* amorphous HfO2 surface with an OH density of 6.7 nm⁻², reaction O-H* + HfCp(NMe2)3 → O-Hf(C5H5)(NMe2)2* + HNMe2 (HfCp(NMe2)3 = (cyclopentadienyl)tris(dimethylamido)hafnium) at a full inhibitor layer of 1,2,4-triazole (bound by triazole + OH* → C2H2N3* + H2O; 4.2 per nm²), less one molecule per cell,, 1.19 nm² surface unit cell: rev-vdW-DF2//r2SCAN+rVV10 (remark: not checked against measurements; a surface atom is drawn up, over an unknown barrier; one patch of a glass that a learned potential made) energy change of reaction from isolated reactants to adsorbed products -0.96 eV, reaction energy between isolated reactants and isolated products -0.59 eV
* bare TiN(100), reaction Mo(CO)6 → Mo(CO)5* + CO* at a full inhibitor layer of butanoic acid (bound by nPrCOOH → C4H7O2* + ½ H2; 5.6 per nm²), less one molecule per cell,, 1.78 nm² cell: r2SCAN+rVV10 (remark: not checked against measurements; a product has no bond to the surface, and might desorb) energy change of reaction from isolated reactants to adsorbed products 0.51 eV